formula & space group & system & method & remark & result \\
\hline
Be6S5O & P31m & - & SevenNet-l3i5 (machine-learned potential) & - & polycrystalline shear wave velocity 4.803 km s⁻¹; θ$_{D}$^el 673.6 K \\
PbSiAs$_{2}$ & I-42d, No. 122 & - & r2SCAN meta-GGA & - & mean atomic volume 25.2 Å3/atom \\
LiO$_{2}$Cl & Cmcm, No. 63 & at 3 GPa & PET-OMat-S+D3(BJ) (machine-learned potential) & - & lowest optical phonon frequency at Γ (imaginary shown as negative) 61.93 1/cm \\
ordered Mg$_{0.5}$Cd$_{0.5}$F$_{2}$ & I4$_{1}$md, No. 109 & - & HSE06 hybrid DFT & doubtful: it includes the strain energy of another functional's geometry & E$_{mix}$ (ref. MgF$_{2}$ and CdF$_{2}$, both P42/mnm) 31.66 meV atom⁻¹ \\
ZrSi$_{5}$N$_{8}$ & R-3m, No. 166 & - & PET-MAD-S 1.6+D3(BJ) (machine-learned potential) & - & bulk elastic modulus 265 GPa \\
SnHfO$_{4}$ & Cmmm, No. 65 & at 2.5 GPa & DFT-LDA & - & theoretical minimum vertical band gap 2.551 eV \\
TiSiTaC3 & Imm2 & - & DFT-LDA & - & density of states within about 0.2 eV of the Fermi energy 0.272 states/eV per atom \\
Mg2NiAu3 & R-3m & - & DFT (PBEsol) & - & lowest optical phonon frequency at Γ (imaginary shown as negative) -29.37 1/cm \\